Relaxed structures from a DFT study of these cases:
- H2O adsorbed on a full inhibitor layer of isopropanol (bound by iPrOH → C3H7O* + ½ H2; 3.4 per nm²) on bare Cu(111)
- the reaction C3H7O* + H2O → iPrOH + OH* at a full inhibitor layer of isopropanol (bound by iPrOH → C3H7O* + ½ H2; 3.4 per nm²) on bare Cu(111)

They can include metastable forms and reference structures, such as a clean host or a free molecule. Learned potentials proposed many of the starting structures, and made any amorphous part.

A slab (C15Cu108H37O6), relaxed in r2SCAN+rVV10 with the first 54 atoms held:
166
Lattice="13.0813 0 0 -6.5407 11.3288 0 0 0 25" pbc="T T F"
Cu 2.907 0 6
Cu 7.267 0 6
Cu 11.628 0 6
Cu 0.727 1.259 6
Cu 5.087 1.259 6
Cu 9.448 1.259 6
Cu -1.454 2.518 6
Cu 2.907 2.518 6
Cu 7.267 2.518 6
Cu 0.727 3.776 6
Cu 5.087 3.776 6
Cu 9.448 3.776 6
Cu -1.454 5.035 6
Cu 2.907 5.035 6
Cu 7.267 5.035 6
Cu -3.634 6.294 6
Cu 0.727 6.294 6
Cu 5.087 6.294 6
Cu -1.454 7.553 6
Cu 2.907 7.553 6
Cu 7.267 7.553 6
Cu -3.634 8.811 6
Cu 0.727 8.811 6
Cu 5.087 8.811 6
Cu -5.814 10.07 6
Cu -1.453 10.07 6
Cu 2.907 10.07 6
Cu 1.454 0 8.056
Cu 5.814 0 8.056
Cu 10.174 0 8.056
Cu -0.727 1.259 8.056
Cu 3.634 1.259 8.056
Cu 7.994 1.259 8.056
Cu 1.454 2.518 8.056
Cu 5.814 2.518 8.056
Cu 10.174 2.518 8.056
Cu -0.727 3.776 8.056
Cu 3.634 3.776 8.056
Cu 7.994 3.776 8.056
Cu -2.907 5.035 8.056
Cu 1.454 5.035 8.056
Cu 5.814 5.035 8.056
Cu -0.727 6.294 8.056
Cu 3.634 6.294 8.056
Cu 7.994 6.294 8.056
Cu -2.907 7.553 8.056
Cu 1.454 7.553 8.056
Cu 5.814 7.553 8.056
Cu -5.087 8.811 8.056
Cu -0.727 8.811 8.056
Cu 3.634 8.811 8.056
Cu -2.907 10.07 8.056
Cu 1.454 10.07 8.056
Cu 5.814 10.07 8.056
Cu 8.693 0.008 10.15
Cu 2.173 1.244 10.067
Cu 6.529 1.238 10.095
Cu 10.896 1.24 10.127
Cu -0.012 2.524 10.14
Cu 4.377 2.493 10.133
Cu 8.732 2.508 10.078
Cu 2.179 3.766 10.101
Cu 6.529 3.793 10.114
Cu 10.9 3.759 10.088
Cu 0.015 5.022 10.102
Cu 4.345 4.997 10.132
Cu 8.718 5.024 10.135
Cu -2.207 6.286 10.104
Cu 2.172 6.266 10.101
Cu 6.538 6.289 10.086
Cu 0.008 7.523 10.104
Cu 8.706 7.535 10.093
Cu 4.36 7.558 10.106
Cu -2.187 8.796 10.062
Cu 2.168 8.795 10.072
Cu 6.526 8.802 10.139
Cu -4.395 10.055 10.103
Cu -0.004 10.071 10.102
Cu 4.346 10.062 10.099
Cu -2.182 11.316 10.085
Cu 6.524 11.311 10.091
Cu 7.275 2.521 12.019
Cu 11.605 0.001 12.122
Cu 0.757 1.25 12.097
Cu 2.908 2.458 12.091
Cu 9.441 3.797 12.123
Cu -1.453 5.053 12.07
Cu 5.056 6.28 12.087
Cu -1.452 7.556 12.118
Cu 2.883 7.56 12.098
Cu 7.244 7.573 12.122
Cu -3.616 8.82 12.089
Cu 0.711 8.806 12.117
Cu -1.485 9.998 12.084
Cu 2.839 10.038 12.109
Cu -3.644 11.312 12.105
Cu 5.049 1.189 12.157
Cu 9.395 1.181 12.182
Cu -1.388 2.508 12.18
Cu 0.721 3.717 12.187
Cu 5.086 3.739 12.237
Cu 2.965 5.016 12.169
Cu 7.225 4.998 12.168
Cu -3.557 6.314 12.196
Cu 0.689 6.355 12.185
Cu 5.011 8.74 12.199
Cu -5.742 10.078 12.195
Cu 0.689 11.315 12.254
O 10.158 2.503 13.506
O 1.462 5.047 13.498
O 7.991 6.328 13.53
O 5.803 10.063 13.514
O 6.066 0.732 13.856
H -1.32 10.206 14.248
H 5.672 2.286 14.302
O 5.386 3.247 14.367
H 6.178 3.719 14.649
H 12.44 1.084 14.746
H -4.838 8.728 14.693
H 8.247 3.802 14.765
H -2.448 4.764 14.836
H 5.948 7.425 14.796
H 3.661 10.974 14.791
C -0.946 11.096 14.803
H 3.637 0.656 14.915
C 10.058 2.689 14.919
C 1.502 5.103 14.929
C 7.933 6.604 14.931
H 2.031 7.193 14.927
H -3.351 7.798 14.917
C 5.695 10.276 14.926
H 0.885 0.231 15.004
H 8.001 2.05 14.951
H -1.098 3.638 15.041
H 3.414 6.085 15.006
H 1.008 10.228 15.046
H 1.325 2.961 15.098
H 2.993 3.563 15.123
H 3.812 9.236 15.065
H 5.973 5.71 15.179
C -4.393 7.885 15.236
C 12.91 0.257 15.289
C 8.602 2.902 15.282
C -2.13 3.841 15.336
H 0.475 5.299 15.266
C 4.234 10.21 15.328
H 10.412 1.769 15.401
C 2.392 6.254 15.359
C 6.48 6.659 15.369
H 6.235 9.459 15.421
C 1.972 3.764 15.462
H 8.435 5.777 15.452
C 4.432 0.333 15.596
C 0.21 10.637 15.672
H 7.154 0.149 16.245
H 4.747 1.196 16.189
H -4.416 8.107 16.306
H -2.519 10.907 16.272
H -0.241 0.454 16.362
H 8.471 3.036 16.359
H -2.162 3.996 16.418
H 2.406 6.352 16.447
H 6.393 6.888 16.433
H -0.112 9.863 16.373
H 4.111 10.367 16.402
H 1.96 3.754 16.555

A slab (C15Cu108H37O6), relaxed in r2SCAN+rVV10 with the first 54 atoms held:
166
Lattice="13.0813 0 0 -6.5407 11.3288 0 0 0 25" pbc="T T F"
Cu 2.907 0 6
Cu 7.267 0 6
Cu 11.628 0 6
Cu 0.727 1.259 6
Cu 5.087 1.259 6
Cu 9.448 1.259 6
Cu -1.454 2.518 6
Cu 2.907 2.518 6
Cu 7.267 2.518 6
Cu 0.727 3.776 6
Cu 5.087 3.776 6
Cu 9.448 3.776 6
Cu -1.454 5.035 6
Cu 2.907 5.035 6
Cu 7.267 5.035 6
Cu -3.634 6.294 6
Cu 0.727 6.294 6
Cu 5.087 6.294 6
Cu -1.454 7.553 6
Cu 2.907 7.553 6
Cu 7.267 7.553 6
Cu -3.634 8.811 6
Cu 0.727 8.811 6
Cu 5.087 8.811 6
Cu -5.814 10.07 6
Cu -1.453 10.07 6
Cu 2.907 10.07 6
Cu 1.454 0 8.056
Cu 5.814 0 8.056
Cu 10.174 0 8.056
Cu -0.727 1.259 8.056
Cu 3.634 1.259 8.056
Cu 7.994 1.259 8.056
Cu 1.454 2.518 8.056
Cu 5.814 2.518 8.056
Cu 10.174 2.518 8.056
Cu -0.727 3.776 8.056
Cu 3.634 3.776 8.056
Cu 7.994 3.776 8.056
Cu -2.907 5.035 8.056
Cu 1.454 5.035 8.056
Cu 5.814 5.035 8.056
Cu -0.727 6.294 8.056
Cu 3.634 6.294 8.056
Cu 7.994 6.294 8.056
Cu -2.907 7.553 8.056
Cu 1.454 7.553 8.056
Cu 5.814 7.553 8.056
Cu -5.087 8.811 8.056
Cu -0.727 8.811 8.056
Cu 3.634 8.811 8.056
Cu -2.907 10.07 8.056
Cu 1.454 10.07 8.056
Cu 5.814 10.07 8.056
Cu 8.703 0.003 10.139
Cu 2.175 1.248 10.071
Cu 6.527 1.232 10.101
Cu 10.898 1.241 10.126
Cu -0.015 2.524 10.142
Cu 4.364 2.481 10.103
Cu 8.722 2.504 10.09
Cu 2.173 3.772 10.104
Cu 6.543 3.788 10.098
Cu 10.89 3.756 10.091
Cu 0.005 5.02 10.097
Cu 4.33 5.022 10.097
Cu 8.712 5.023 10.144
Cu -2.214 6.284 10.1
Cu 2.169 6.264 10.104
Cu 6.539 6.284 10.092
Cu 0.001 7.521 10.098
Cu 8.708 7.535 10.09
Cu 4.364 7.561 10.109
Cu -2.176 8.815 10.095
Cu 2.171 8.795 10.07
Cu 6.534 8.799 10.139
Cu -4.387 10.059 10.107
Cu -0.012 10.062 10.094
Cu 4.359 10.061 10.094
Cu -2.171 11.314 10.103
Cu 6.527 11.314 10.091
Cu 2.89 0.003 12.1
Cu 11.613 0.004 12.122
Cu 0.758 1.259 12.1
Cu 2.912 2.484 12.104
Cu 7.233 2.513 12.063
Cu 5.065 3.759 12.106
Cu 9.424 3.789 12.128
Cu -1.465 5.048 12.069
Cu 5.052 6.27 12.091
Cu -1.458 7.543 12.113
Cu 2.892 7.551 12.102
Cu 7.248 7.565 12.124
Cu -3.624 8.813 12.088
Cu 0.73 8.776 12.093
Cu 2.869 10.024 12.097
Cu 9.399 1.18 12.181
Cu 5.045 1.301 12.204
Cu -1.393 2.508 12.185
Cu 0.711 3.722 12.19
Cu 2.968 5.015 12.198
Cu 7.192 4.96 12.201
Cu -3.567 6.306 12.201
Cu 0.685 6.34 12.167
Cu 5.024 8.731 12.198
Cu -1.494 9.989 12.165
Cu -5.738 10.076 12.194
Cu 0.756 11.295 12.188
O 10.15 2.506 13.505
O 1.438 5.058 13.503
O 7.966 6.287 13.509
O 5.804 10.059 13.505
O -0.767 11.268 13.507
H 4.575 2.939 14.441
H -0.6 1.063 14.765
H 6.013 3.206 14.775
H 8.094 3.565 14.79
H -2.7 4.798 14.833
H 5.894 7.365 14.755
H -4.846 8.613 14.769
H 3.685 10.992 14.797
C 10.035 2.674 14.92
C 1.363 5.19 14.929
C 7.857 6.498 14.923
H 2.079 7.223 14.881
H -0.407 9.013 14.921
H -2.73 10.11 14.919
C 5.705 10.256 14.921
C -0.833 11.126 14.935
H 0.915 0.184 15.001
H 3.692 0.55 15.02
H 8.071 1.798 14.96
H -1.238 3.826 15.041
H -3.394 7.633 15.013
H 1.033 10.043 15.005
H 1.017 3.073 15.149
H 5.886 5.623 15.068
H 3.345 6 15.127
H 3.806 9.248 15.059
O 5.152 3.118 15.202
H 0.332 5.496 15.16
C 12.944 0.222 15.294
C 8.567 2.714 15.294
C 10.796 3.917 15.336
C 6.392 6.561 15.309
C -4.444 7.742 15.3
C 4.245 10.213 15.327
H 6.123 0.716 15.365
H 10.497 1.798 15.393
H 2.698 3.574 15.419
H 8.318 5.632 15.417
C 2.318 6.278 15.381
H 6.231 9.422 15.402
C 0.002 9.932 15.356
C -2.283 11.007 15.359
C 1.654 3.851 15.577
H -0.196 0.407 16.37
H 8.425 2.819 16.372
H -2.334 4.07 16.417
H 6.275 6.748 16.38
H -4.497 7.931 16.375
H 0.012 9.829 16.444
H 4.129 10.365 16.403
H -2.365 10.946 16.447
H 2.254 6.429 16.461
H 1.476 3.897 16.654

A slab (C15Cu108H35O5), relaxed in r2SCAN+rVV10 with the first 54 atoms held:
163
Lattice="13.0813 0 0 -6.5407 11.3288 0 0 0 25" pbc="T T F"
Cu 2.907 0 6
Cu 7.267 0 6
Cu 11.628 0 6
Cu 0.727 1.259 6
Cu 5.087 1.259 6
Cu 9.448 1.259 6
Cu -1.454 2.518 6
Cu 2.907 2.518 6
Cu 7.267 2.518 6
Cu 0.727 3.776 6
Cu 5.087 3.776 6
Cu 9.448 3.776 6
Cu -1.454 5.035 6
Cu 2.907 5.035 6
Cu 7.267 5.035 6
Cu -3.634 6.294 6
Cu 0.727 6.294 6
Cu 5.087 6.294 6
Cu -1.454 7.553 6
Cu 2.907 7.553 6
Cu 7.267 7.553 6
Cu -3.634 8.811 6
Cu 0.727 8.811 6
Cu 5.087 8.811 6
Cu -5.814 10.07 6
Cu -1.453 10.07 6
Cu 2.907 10.07 6
Cu 1.454 0 8.056
Cu 5.814 0 8.056
Cu 10.174 0 8.056
Cu -0.727 1.259 8.056
Cu 3.634 1.259 8.056
Cu 7.994 1.259 8.056
Cu 1.454 2.518 8.056
Cu 5.814 2.518 8.056
Cu 10.174 2.518 8.056
Cu -0.727 3.776 8.056
Cu 3.634 3.776 8.056
Cu 7.994 3.776 8.056
Cu -2.907 5.035 8.056
Cu 1.454 5.035 8.056
Cu 5.814 5.035 8.056
Cu -0.727 6.294 8.056
Cu 3.634 6.294 8.056
Cu 7.994 6.294 8.056
Cu -2.907 7.553 8.056
Cu 1.454 7.553 8.056
Cu 5.814 7.553 8.056
Cu -5.087 8.811 8.056
Cu -0.727 8.811 8.056
Cu 3.634 8.811 8.056
Cu -2.907 10.07 8.056
Cu 1.454 10.07 8.056
Cu 5.814 10.07 8.056
Cu 8.702 0.002 10.138
Cu 2.175 1.247 10.07
Cu 6.529 1.233 10.098
Cu 10.898 1.24 10.126
Cu -0.015 2.524 10.139
Cu 4.363 2.487 10.102
Cu 8.721 2.504 10.092
Cu 2.171 3.772 10.098
Cu 6.541 3.787 10.101
Cu 10.89 3.756 10.091
Cu 0.006 5.021 10.101
Cu 4.332 5.021 10.095
Cu 8.712 5.023 10.143
Cu -2.213 6.285 10.101
Cu 2.166 6.266 10.103
Cu 6.539 6.284 10.09
Cu 0.001 7.521 10.102
Cu 8.708 7.535 10.09
Cu 4.362 7.56 10.107
Cu -2.175 8.816 10.098
Cu 2.168 8.796 10.07
Cu 6.533 8.798 10.139
Cu -4.388 10.057 10.106
Cu -0.014 10.062 10.099
Cu 4.358 10.06 10.094
Cu -2.171 11.313 10.102
Cu 6.526 11.313 10.092
Cu 2.887 -0.001 12.096
Cu 11.613 0.001 12.125
Cu 0.756 1.254 12.1
Cu 2.907 2.483 12.097
Cu 7.232 2.513 12.07
Cu 5.063 3.76 12.12
Cu 9.424 3.789 12.129
Cu -1.463 5.048 12.07
Cu 5.052 6.268 12.088
Cu -1.457 7.544 12.119
Cu 2.889 7.552 12.1
Cu 7.247 7.563 12.126
Cu -3.624 8.812 12.091
Cu 0.726 8.778 12.1
Cu 2.865 10.024 12.098
Cu 9.398 1.178 12.181
Cu 5.041 1.309 12.176
Cu -1.391 2.506 12.182
Cu 0.713 3.718 12.186
Cu 2.966 5.016 12.173
Cu 7.193 4.959 12.195
Cu -3.564 6.306 12.198
Cu 0.684 6.342 12.185
Cu 5.021 8.728 12.195
Cu -1.496 9.989 12.182
Cu -5.739 10.072 12.195
Cu 0.752 11.297 12.188
O 10.156 2.504 13.5
O 1.464 5.041 13.504
O 7.969 6.277 13.506
O 5.799 10.048 13.507
O -0.789 11.315 13.5
H -0.523 1.02 14.805
H 8.052 3.428 14.842
H -2.744 4.794 14.831
H 5.866 7.261 14.779
H -4.9 8.576 14.809
H 3.706 11.028 14.806
H 3.603 0.631 14.896
C 10.065 2.657 14.917
C 1.542 5.087 14.932
C 7.856 6.449 14.921
H 1.97 7.2 14.941
C 5.7 10.221 14.923
C -0.877 11.327 14.927
H 0.955 0.079 15.038
H 8.161 1.671 15.004
H -1.249 3.87 15.01
H 5.92 5.511 15.016
H 3.406 6.161 14.965
H 3.766 9.277 15.036
H -2.711 10.204 15.005
H 1.469 2.937 15.102
H 3.105 3.615 15.057
H -3.428 7.629 15.052
H 1.042 10.362 15.125
H -0.341 9.259 15.169
C 12.983 0.153 15.324
H 6.025 0.983 15.257
C 8.606 2.616 15.327
C 10.787 3.926 15.325
H 0.517 5.229 15.303
C 6.389 6.455 15.306
C 8.599 7.707 15.33
C 4.237 10.222 15.324
C -2.327 11.17 15.346
H 10.579 1.8 15.373
C 2.092 3.769 15.444
H 8.341 5.584 15.394
C 2.388 6.275 15.35
H 6.192 9.359 15.393
C 0.018 10.242 15.491
H -0.159 0.322 16.403
H 8.492 2.706 16.411
H -2.329 4.075 16.407
H 2.431 6.361 16.439
H 6.26 6.597 16.382
H 8.53 7.875 16.408
H 4.122 10.358 16.402
H -2.428 11.226 16.433
H 2.127 3.758 16.536
H 0.029 10.274 16.584

A slab (C12Cu108H29O5), relaxed in r2SCAN+rVV10 with the first 54 atoms held:
154
Lattice="13.0813 0 0 -6.5407 11.3288 0 0 0 25" pbc="T T F"
Cu 2.907 0 6
Cu 7.267 0 6
Cu 11.628 0 6
Cu 0.727 1.259 6
Cu 5.087 1.259 6
Cu 9.448 1.259 6
Cu -1.454 2.518 6
Cu 2.907 2.518 6
Cu 7.267 2.518 6
Cu 0.727 3.776 6
Cu 5.087 3.776 6
Cu 9.448 3.776 6
Cu -1.454 5.035 6
Cu 2.907 5.035 6
Cu 7.267 5.035 6
Cu -3.634 6.294 6
Cu 0.727 6.294 6
Cu 5.087 6.294 6
Cu -1.454 7.553 6
Cu 2.907 7.553 6
Cu 7.267 7.553 6
Cu -3.634 8.811 6
Cu 0.727 8.811 6
Cu 5.087 8.811 6
Cu -5.814 10.07 6
Cu -1.453 10.07 6
Cu 2.907 10.07 6
Cu 1.454 0 8.056
Cu 5.814 0 8.056
Cu 10.174 0 8.056
Cu -0.727 1.259 8.056
Cu 3.634 1.259 8.056
Cu 7.994 1.259 8.056
Cu 1.454 2.518 8.056
Cu 5.814 2.518 8.056
Cu 10.174 2.518 8.056
Cu -0.727 3.776 8.056
Cu 3.634 3.776 8.056
Cu 7.994 3.776 8.056
Cu -2.907 5.035 8.056
Cu 1.454 5.035 8.056
Cu 5.814 5.035 8.056
Cu -0.727 6.294 8.056
Cu 3.634 6.294 8.056
Cu 7.994 6.294 8.056
Cu -2.907 7.553 8.056
Cu 1.454 7.553 8.056
Cu 5.814 7.553 8.056
Cu -5.087 8.811 8.056
Cu -0.727 8.811 8.056
Cu 3.634 8.811 8.056
Cu -2.907 10.07 8.056
Cu 1.454 10.07 8.056
Cu 5.814 10.07 8.056
Cu 8.702 0.005 10.139
Cu 2.176 1.245 10.073
Cu 6.532 1.239 10.1
Cu 10.899 1.237 10.127
Cu -0.016 2.519 10.138
Cu 4.363 2.489 10.102
Cu 8.729 2.503 10.096
Cu 2.171 3.768 10.093
Cu 6.54 3.785 10.091
Cu 10.89 3.753 10.094
Cu 0.002 5.016 10.108
Cu 4.339 5.038 10.122
Cu 8.705 5.013 10.134
Cu -2.194 6.283 10.066
Cu 2.158 6.263 10.099
Cu 6.529 6.289 10.106
Cu -0.003 7.521 10.111
Cu 4.361 7.54 10.12
Cu 8.698 7.545 10.088
Cu -2.173 8.815 10.099
Cu 2.166 8.797 10.066
Cu 6.534 8.795 10.125
Cu -4.379 10.059 10.105
Cu -0.013 10.065 10.098
Cu 4.357 10.059 10.089
Cu -2.168 11.313 10.104
Cu 6.526 11.306 10.095
Cu 11.61 0.005 12.14
Cu 0.754 1.249 12.102
Cu 2.907 2.478 12.099
Cu 7.241 2.525 12.066
Cu 5.07 3.745 12.103
Cu -1.48 5.056 12.074
Cu -3.602 6.303 12.107
Cu -1.476 7.536 12.126
Cu 2.869 7.552 12.09
Cu 5.007 8.746 12.142
Cu -3.618 8.793 12.114
Cu 0.718 8.778 12.098
Cu 2.859 10.029 12.097
Cu -3.648 11.323 12.097
Cu 9.401 1.186 12.183
Cu 5.047 1.305 12.187
Cu -1.401 2.504 12.18
Cu 0.704 3.71 12.185
Cu 9.42 3.83 12.164
Cu 2.947 5.005 12.162
Cu 7.258 4.987 12.189
Cu 0.669 6.339 12.191
Cu 5.023 6.27 12.187
Cu 7.337 7.568 12.158
Cu -1.498 9.988 12.178
Cu -5.728 10.064 12.178
Cu 0.757 11.302 12.184
O 10.143 2.509 13.497
O 1.453 5.033 13.502
O 6.537 6.355 13.533
O 5.811 10 13.464
O -0.769 11.295 13.501
H 6.589 6.32 14.493
H 7.952 2.286 14.925
C 10.08 2.621 14.921
H 8.422 3.992 14.945
C 1.538 5.064 14.93
C 5.803 9.988 14.894
C -0.823 11.24 14.93
H 3.72 0.719 14.979
H 12.501 0.798 15.043
H -0.969 3.315 15.049
H 3.169 3.666 15.033
H -2.178 4.608 14.959
H 3.354 6.217 14.967
H 1.875 7.194 14.961
H 3.917 8.946 14.99
H -0.46 9.123 15.033
H 1.012 10.111 15.045
H -2.745 10.276 15.002
H 3.781 10.708 15.015
H -5.563 11.287 15.021
H 1.569 2.91 15.064
H 6.376 9.103 15.207
H 6.177 0.839 15.301
H 10.321 1.632 15.334
C 8.671 3 15.336
H 0.511 5.154 15.308
C -1.962 3.622 15.386
C 2.15 3.766 15.421
C 2.333 6.283 15.358
C 4.372 9.861 15.379
C -0.017 10.049 15.413
C -2.271 11.189 15.377
C 6.494 11.24 15.4
H 8.573 3.012 16.424
H 2.378 6.359 16.448
H -1.954 3.705 16.476
H 2.185 3.737 16.512
H 4.324 9.843 16.471
H 0.002 10.007 16.505
H -2.344 11.201 16.467
H 6.521 11.261 16.493

A slab (C12Cu108H29O5), relaxed in r2SCAN+rVV10 with the first 54 atoms held:
154
Lattice="13.0813 0 0 -6.5407 11.3288 0 0 0 25" pbc="T T F"
Cu 2.907 0 6
Cu 7.267 0 6
Cu 11.628 0 6
Cu 0.727 1.259 6
Cu 5.087 1.259 6
Cu 9.448 1.259 6
Cu -1.454 2.518 6
Cu 2.907 2.518 6
Cu 7.267 2.518 6
Cu 0.727 3.776 6
Cu 5.087 3.776 6
Cu 9.448 3.776 6
Cu -1.454 5.035 6
Cu 2.907 5.035 6
Cu 7.267 5.035 6
Cu -3.634 6.294 6
Cu 0.727 6.294 6
Cu 5.087 6.294 6
Cu -1.454 7.552 6
Cu 2.907 7.552 6
Cu 7.267 7.552 6
Cu -3.634 8.811 6
Cu 0.727 8.811 6
Cu 5.087 8.811 6
Cu -5.814 10.07 6
Cu -1.454 10.07 6
Cu 2.907 10.07 6
Cu 1.454 0 8.056
Cu 5.814 0 8.056
Cu 10.174 0 8.056
Cu -0.727 1.259 8.056
Cu 3.634 1.259 8.056
Cu 7.994 1.259 8.056
Cu 1.454 2.518 8.056
Cu 5.814 2.518 8.056
Cu 10.174 2.518 8.056
Cu -0.727 3.776 8.056
Cu 3.634 3.776 8.056
Cu 7.994 3.776 8.056
Cu -2.907 5.035 8.056
Cu 1.454 5.035 8.056
Cu 5.814 5.035 8.056
Cu -0.727 6.294 8.056
Cu 3.634 6.294 8.056
Cu 7.994 6.294 8.056
Cu -2.907 7.552 8.056
Cu 1.454 7.552 8.056
Cu 5.814 7.552 8.056
Cu -5.087 8.811 8.056
Cu -0.727 8.811 8.056
Cu 3.634 8.811 8.056
Cu -2.907 10.07 8.056
Cu 1.454 10.07 8.056
Cu 5.814 10.07 8.056
Cu 8.703 0.003 10.139
Cu 2.174 1.246 10.072
Cu 6.529 1.233 10.1
Cu 10.897 1.24 10.129
Cu -0.016 2.523 10.141
Cu 4.364 2.485 10.106
Cu 8.721 2.506 10.094
Cu 2.172 3.77 10.1
Cu 6.541 3.787 10.101
Cu 10.89 3.757 10.092
Cu 0.006 5.02 10.101
Cu 4.332 5.019 10.096
Cu 8.712 5.025 10.144
Cu -2.213 6.285 10.101
Cu 2.167 6.265 10.103
Cu 6.539 6.286 10.095
Cu 0.002 7.52 10.102
Cu 8.707 7.536 10.095
Cu 4.361 7.557 10.105
Cu -2.174 8.815 10.098
Cu 2.171 8.796 10.07
Cu 6.535 8.797 10.134
Cu -4.385 10.058 10.104
Cu -0.013 10.061 10.097
Cu 4.359 10.062 10.096
Cu -2.17 11.313 10.103
Cu 6.524 11.313 10.093
Cu 2.89 0 12.098
Cu 11.608 0.009 12.137
Cu 0.754 1.255 12.103
Cu 2.908 2.481 12.101
Cu 7.232 2.512 12.069
Cu 5.062 3.757 12.122
Cu 9.424 3.798 12.129
Cu -1.46 5.048 12.07
Cu 5.051 6.266 12.092
Cu -1.453 7.545 12.119
Cu 2.89 7.55 12.099
Cu 7.242 7.574 12.137
Cu -3.62 8.814 12.094
Cu 0.73 8.777 12.097
Cu 2.868 10.026 12.1
Cu 9.396 1.181 12.184
Cu 5.044 1.305 12.19
Cu -1.394 2.506 12.186
Cu 0.712 3.716 12.186
Cu 2.966 5.015 12.175
Cu 7.187 4.957 12.195
Cu -3.556 6.311 12.201
Cu 0.686 6.34 12.185
Cu 5.02 8.723 12.181
Cu -1.493 9.989 12.176
Cu -5.733 10.075 12.18
Cu 0.756 11.295 12.186
O 10.14 2.516 13.497
O 1.462 5.036 13.503
O 7.972 6.285 13.495
O 5.809 10.034 13.476
O -0.774 11.295 13.504
H 7.934 6.364 14.453
H 7.978 2.11 14.935
C 10.062 2.643 14.919
H 8.281 3.852 14.897
H -2.357 4.691 14.925
C 1.527 5.073 14.932
C 5.8 10.059 14.905
C -0.835 11.238 14.933
H 0.983 0.023 15.003
H 3.695 0.685 14.974
H 12.513 0.872 15.002
H -1.052 3.499 15.044
H 3.36 6.198 14.997
H 1.896 7.197 14.958
H 3.913 9.025 15.031
H -0.435 9.127 15.036
H -2.743 10.244 14.991
H 3.78 10.787 15.002
H 1.519 2.92 15.074
H 3.133 3.65 15.064
H 1.018 10.141 15.057
H 6.368 9.179 15.244
H 6.145 0.844 15.306
H 10.385 1.684 15.347
C 8.624 2.903 15.322
H 0.495 5.182 15.293
C -2.069 3.733 15.372
C 2.109 3.767 15.436
C 2.333 6.282 15.368
C 4.368 9.95 15.393
C -0.011 10.061 15.42
C -2.285 11.163 15.371
C 6.499 11.319 15.382
H 8.52 2.942 16.409
H -0.016 0.039 16.473
H 2.128 3.742 16.529
H -2.073 3.835 16.46
H 2.358 6.362 16.457
H 0.002 10.018 16.512
H 4.32 9.965 16.484
H -2.363 11.17 16.461
